Computed values

Crystal, Space group, Case, Functional, Remark, Result
gas-phase dissociative ionization e⁻ + SbCl2(OSiMe3) → SbCl(OSiMe3) + Cl⁺ + 2 e⁻, -, -, ωB97M-V//ωB97X-D3(BJ), not checked against measurements, thermochemical threshold energy at 0 K 16.51 eV
amorphous InGaZnO4 with 6.9 OH per nm², -, "band of the bend of OH bonded to Ga and In (one mode per cell) at the reacting site before the step O-Si(SiCl3)Cl2* + H2O → O-Si(SiCl3)Cl(OH)* + HCl (earlier: Si2Cl6 binds at O-H and loses Cl as HCl; SiCl3 = trichlorosilyl), 1.2 nm² cell", r2SCAN+rVV10, "not checked against measurements; one small patch, and a learned potential made the glass", "infrared intensity (per cell, field normal to the surface) 1.3 km/mol"
(V_O + H) near the interface of amorphous SiO₂ with overlying monoclinic HfO₂(001), -, 0.2 Å from interface 1 in m-HfO₂, r²SCAN, one site in one model; the passivant doesn't stay bonded at the defect; its depth differs with its charge; this method missed its lab check, O-H bond length (charge state +3) 0.968 Å; harmonic O-H stretch wavenumber (charge state +3) 3724 cm-1; anharmonic O-H stretch wavenumber (charge state +3) 3553 cm-1; harmonic O-D stretch wavenumber (charge state +3) 2711 cm-1; anharmonic O-D stretch wavenumber (charge state +3) 2620 cm-1
α-cristobalite SiO₂(101) slab bearing 4.9 single silanols (≡Si-OH) per square nanometer of surface, -, "band of the symmetric C-H stretch of CH3 bonded to Al (2 modes per cell) at the reacting site after the step Hf-O-H* + AlMe3 → Hf-O-AlMe2* + CH4 (earlier: HfCl4 binds at O-H and loses Cl as HCl, then H2O replaces the grafted group's Cl with OH, releasing HCl (three times)), 1.6 nm² supercell", PBEsol, "not checked against measurements; the product may have lower forms; rough, from few k-points", "infrared intensity (per cell, summed over both in-plane directions) 14 km/mol"
reaction AlH3(N(CH3)3)* → AlH2(N(CH3)3)* + H* on Al-terminated Al3Ta(110) precovered with 3.6 N(CH3)2 per nm², -, 1.4 nm² surface supercell, rev-vdW-DF2, "this method missed its lab check on clean surfaces' barriers; the layer rearranges into a higher form than its reference, and a lower one may exist; only an estimate, as no saddle converged; it binds differently on the clean surface; the clean surface's value is doubtful; the top lies below the separated reactants or products", "energy of the transition state less that on the clean surface, both relative to the gas 0.88 eV"
B solute in the Σ19 (331)/[1-10] symmetrical tilt grain boundary of fcc Cu, -, Γ = 1/1.11 atoms/nm², r²SCAN, this method missed its lab check, segregation energy from an interstitial site in bulk Cu (negative if bound) (most stable site) -1.63 eV
"a-C:H (36 at.% H, C₉₆H₅₄)", -, "reaction C=C + HCl → C(Cl)-CH of one molecule with one C=C bond, at one 1.34 Å bond picked for a low transition state, with the attacked C bonded to 3 C, and the double bond's other C to 1 H and 2 C at angles of 119° and 126° to the bond", r2SCAN+rVV10, not checked against measurements; the glass is a bond-switching model, energy of the molecule beside the bond before it reacts (relative to the free gas and the empty glass) -0.25 eV
hydroxylated α-Al₂O₃ (0001) facet with bridge-bonded OH at a surface concentration of 15.3/nm², -, "C atom (in a molecule with no bond to the surface; bonded to 3 H and C; one of 2 alike) of intact adsorbed tricarbonyl(2,3-dimethylbutadiene)ruthenium, coverage 0.73 × 10¹⁴ cm⁻²", r2SCAN ΔSCF on r2SCAN+rVV10 geometries, not checked against measurements, core-level C 1s binding-energy shift (relative to C bonded to 3 H and C in gaseous Ru(dmbd)(CO)3) -1.67 eV; initial-state part of the C 1s shift (relative to C bonded to 3 H and C in gaseous Ru(dmbd)(CO)3) -0.88 eV; final-state (screening) part of the C 1s shift (relative to C bonded to 3 H and C in gaseous Ru(dmbd)(CO)3) -0.79 eV
reactant complex of the gas-phase ligand exchange CoCl2 + SiH3N(CH3)2 → Co(N(CH3)2)Cl + SiH3Cl, -, quartet spin state, ωB97X-D3(BJ), -, entropy at 298 K and 1 bar relative to the separated reactants -160.9 J/(mol K); total Hirshfeld charge on the first reactant's atoms -0.24 e; net spin population on the first reactant's atoms 2.91
MgO, Fm-3m, "Ag on Mg's site, charge +1, spin 1, about Oh symmetry, nucleus: Mg with 6 O at 2.06 to 2.11 Å, 4.25 Å from the atom with the most spin, mean of 6 alike", HSE06, the isotropic part lacks core polarization, principal ²⁵Mg hyperfine value (smallest in size) -0.56 MHz; principal ²⁵Mg hyperfine value (middle in size) -0.56 MHz; principal ²⁵Mg hyperfine value (largest in size) -1.39 MHz
"indium zinc oxide (amorphous, 1 In per 2 Zn)", -, "O atom (bonded to 2 In and 2 Zn at 1.90 to 2.18 Å), pristine, quenched model 7", LAK on r2SCAN geometries, such values missed their lab check; a learned potential made the glass, quadrupole coupling C_Q of ¹⁷O 1.31 MHz
monoclinic ZrO2, P21/c, "F on O's site next to Nb on Zr's site, charge 0, spin 1, on the O site with 3 Zr at a mean 2.09 Å, about C1 symmetry, nucleus: Zr with 7 O at 2.06 to 2.27 Å, 3.38 Å from the atom with the most spin", r2SCAN on HSE06 geometries, not checked against measurements, quadrupole coupling eQVzz/h of ⁹¹Zr -22.8 MHz